Q: What does rev-vdW-DF2 give for Pb3Sb2O8 [C2/m] ((001) biaxial strain, ε∥ = +3%, ε⊥ = 0)?
A: The ΔE vs. the undeformed cell is 9.732 meV atom⁻¹ and the mean in-plane stress (negative in compression) is 3.254 GPa.